Simulation summary

* AlPt2Mg (No. 4): GGA-PBEsol (remark: without LO-TO splitting) highest-frequency Γ mode without LO–TO splitting 351 cm⁻¹
* cubic perovskite potassium trifluoronickelate: r²SCAN a 3.996 Å [expt.: a = 4.002 Å (perovskite, 78 K, cubic or pseudocubic cell)]
* Mo2SSe3 (P2/m), sheet, 3 layers: HSE06@PBE calculated minimum vertical band gap 1.714 eV
* ZrTiSi2 (Pmn21), (100) surface, 7.5 Å film: PET-OMat-S (machine-learned potential) surface energy per unit area 1.81 J/m^2
* Al2NiPt (No. 139), (100) face, 4.1 Å film: r²SCAN surface energy per unit area 1.60 J/m^2
* AlB2P2As (No. 44): GGA-PBE calculated energy band gap 0.19 eV
* NbSTe (No. 160): PBE+D3(BJ) volume 22.1 Å^3/atom
* CGe4Si7 (Cm): GGA-PBEsol DOS near E_F (about ±0.4 eV) 0.111 states/eV per atom
* SnHfS4 (No. 12): PBE+D3(BJ) a 13.12 Å, unit cell dimension b 3.624 Å, c 6.358 Å, density ρ 5.284 g/cm^3, average nearest-neighbor distance ⟨d_NN⟩ 2.549 Å, conventional unit-cell parameter β 117.8 °
* SnO2 (P3121), (0001) surface, 10.4 Å film: HSE06+D3(BJ) calculated minimum vertical band gap 3.386 eV [expt.: bulk SnO2 (rutile, P42/mnm): band gap = 3.5 eV]
* ordered W0.5Mo0.5STe (No. 8), nanosheet, 3 layers: LDA electron band mass 0.45 m_0
* β-tritin tetranitride, (0001) face, 5.2 Å film: GGA-PBEsol surface energy per unit area 1.72 J/m^2
* boron nitride (No. 216), (110) face, 8.9 Å film: RPBE E_vac − E_CBM 4.15 eV [expt.: BN (cubic, F-43m): electron affinity = -0.3 eV]
* ε-Ag3Sn (Pmmn), (100) surface, 7.2 Å film: GGA-PBEsol DOS near E_F (about ±0.2 eV) 0.293 states/eV per atom
* Ga4As3P (P-43m), Te substituting for P, 1 in 4: GGA-PBEsol a 5.661 Å, mean distance between the dopant and its 4 nearest neighbours 2.699 Å, change in average atomic volume 3.015 %
* rutile TiO2 (P42/mnm), (100) surface, 9.2 Å film: GGA-PBEsol calculated energy band gap 2.44 eV [expt.: bulk TiO2 (rutile, P42/mnm): band gap = 3.03 eV (bulk)]
* columbium: AM05 DOS near E_F (about ±0.4 eV) 1.316 states/eV per atom
* disilver sulfide (No. 63): PET-OMat-S (machine-learned potential) E_f -0.07 eV atom⁻¹ [expt.: Ag2S (α): formation enthalpy = -32.6 kJ/mol (298.15 K)]
* NaLiS (No. 216): LDA volume 18.6 Å^3/atom
* beta-elemental tin (No. 141), (100) face, 8.7 Å film: PET-OMat-S (machine-learned potential) surface energy per unit area 0.36 J/m^2 [expt.: Sn (I41/amd): mean surface energy = 0.685 J/m² (in Sn vapour, wire stretching)]
* carbon (No. 166), neutral native C interstitial (C(i)), 36-atom cell: LDA (remark: doubtful: the moment doesn't fit the electron count, so bands are partly filled on this k-mesh) M_tot per cell 1.394 μ_B, maximum site-projected spin moment 0.319 μ_B
* Cr2BaAs2 (No. 139), (101) face, 7.8 Å film: GGA-PBE (remark: not the ground state) average nearest-neighbor distance ⟨d_NN⟩ 2.610 Å, film thickness measured between the outermost atomic centers 6.620 Å, separation of the closest pair of atoms 2.421 Å
* scandium orthoaluminate (No. 161): GGA-PBE Θ_D (elastic) 764.7 K
* hexagonal gallium monotelluride (No. 194), nanosheet, 2 layers: r²SCAN E_vac − E_CBM 3.93 eV